| Formula | Space group | System | Theory | Remark | Energy of substitution [eV] |
|---|---|---|---|---|---|
| HfZrGe₂O₈ | No. 82 | Ga atom occupying a Ge lattice site (site 2 of 2), 1 in 4 | PET-OMat-S (machine-learned potential) | - | 1.41 |
| GaAl₄PSb₄ | No. 160 | Pb atom occupying an Al lattice site (site 2 of 4), 1 in 16 | DFT (PBEsol) | - | 0.92 |
| TaNbVN₃ | No. 156 | Na atom occupying a Ta lattice site, 1 in 4 | DFT (PBEsol) | doubtful: it includes the strain energy of another functional's geometry | 4.40 |
| WSiC₂ | No. 160 | Ga atom occupying a Si lattice site, 1 in 7 | r2SCAN meta-GGA | - | 0.77 |
| Mg4TeSe3 | R3m | Br substituting for Se (site 1 of 3), under -3% of biaxial strain in the (0001) plane (on the ordered crystal's own axes), 1 in 12 | SevenNet-l3i5 (machine-learned potential) | - | 0.23 |
| PtPdSi | No. 119 | Ni atom occupying a Pd lattice site, 1 in 8 | SevenNet-0 (machine-learned potential) | - | 0.37 |
| Co2PtPdSi4 | Pm | Zn substituting for Co (next to 2 Co, 2 Pt and 6 Si), 1 in 8 | PET-OMat-S (machine-learned potential) | - | 2.11 |
| WReO6 | P4/mmm | Ta substituting for W, 1 in 4 | PET-MAD-S 1.6 (machine-learned potential) | - | -1.75 |
| Ge3SSeTe | - | In substituting for Ge (next to 3 Se) in a sheet, 1 in 12 | r2SCAN meta-GGA | doubtful: it includes the strain energy of another functional's geometry | -0.71 |
| GeSnO4 | Cmmm | V substituting for Ge, 1 in 4 | DFT (PBE) | - | -2.32 |
| brunogeierite (GeFe₂O₄) | - | Cu atom occupying a Ge lattice site, 1 in 4 | DFT (PBE) | doubtful | 1.37 |
| galena (PbS) | Fm-3m | P substituting for S, 1 in 16 | PET-OMat-S (machine-learned potential) | - | 1.62 |
| CuZn2GaS4 | I-42m | Al substituting for Ga, 1 in 4 | DFT (PBEsol) | - | -0.90 |
| La₂Mg₁₇ | No. 166 | Lu atom occupying a La lattice site, 1 in 4 | DFT (PBEsol) | - | 1.06 |
| Ti3CN2 | P-3m1 | Cl substituting for N, 1 in 8 | DFT (PBE) | - | 3.59 |
| 1T-hafnium(IV) selenide | No. 164 | Zr atom occupying a Hf lattice site, 1 in 9 | DFT-LDA | doubtful: it includes the strain energy of another functional's geometry | -0.07 |
| ordered InP₀.₄As₀.₆ | No. 8 | Se atom occupying a P lattice site (site 2 of 2), 1 in 6 | PET-OMAD-S (machine-learned potential) | - | -0.47 |
| GeSi₅C₆ | No. 156 | B atom occupying a C lattice site (site 6 of 6), 1 in 24 | SevenNet-l3i5 (machine-learned potential) | - | 1.01 |
| LiPt₆Cd | No. 123 | Ag atom occupying a Cd lattice site, 1 in 4 | r2SCAN meta-GGA | doubtful: it includes the strain energy of another functional's geometry | 0.94 |
| LiCaSn | No. 187 | Ni atom occupying a Li lattice site (3-fold site), 1 in 12 | r2SCAN meta-GGA | - | 1.30 |
| YScTa₂O₈ | No. 3 | Mo atom occupying a Ta lattice site (site 1 of 2), 1 in 4 | optB88-vdW | doubtful: it includes the strain energy of another functional's geometry | 4.07 |
| ordered Sn₀.₅Si₀.₅O₂ | No. 65 | Ga atom occupying a Sn lattice site, 1 in 4 | PET-OMAD-S (machine-learned potential) | - | 0.64 |
| Ti₂CN | No. 59 | O atom occupying a N lattice site, 1 in 8 | r2SCAN meta-GGA | - | -1.98 |
| CdZn₅STe₅ | No. 156 | Cu atom occupying a Cd lattice site, 1 in 4 | SevenNet-0+D3(BJ) (machine-learned potential) | - | 0.61 |
| PbSn₂C₃ | No. 156 | In atom occupying a Sn lattice site (site 2 of 2), 1 in 8 | r2SCAN meta-GGA | doubtful: it includes the strain energy of another functional's geometry | 0.83 |
| L12 LaSn3 | Pm-3m | Ce substituting for La, 1 in 8 | DFT (PBEsol) | - | 0.22 |
| InN | F-43m | S substituting for N, 1 in 16 | PET-MAD-S 1.6 (machine-learned potential) | - | -1.21 |
| YGaN2 | P-4m2 | Ca substituting for Y, 1 in 8 | SevenNet-0 (machine-learned potential) | - | 1.93 |
| TiSi₄C₅ | No. 160 | Al atom occupying a Si lattice site (site 2 of 4), 1 in 16 | PET-OMat-S (machine-learned potential) | - | 1.45 |
| ordered In₀.₅Ga₀.₅Te | No. 187 | Pb atom occupying a Ga lattice site, 1 in 8 | PBE+D3(BJ) | - | 1.02 |
| ordered AlP₀.₂₅As₀.₇₅ | No. 25 | Ge atom occupying an As lattice site (site 2 of 2), 1 in 12 | r2SCAN meta-GGA | doubtful | 2.25 |
| CuAgGa₂Se₄ | No. 82 | Pb atom occupying a Cu lattice site, 1 in 4 | optB86b-vdW | doubtful: it includes the strain energy of another functional's geometry | 1.20 |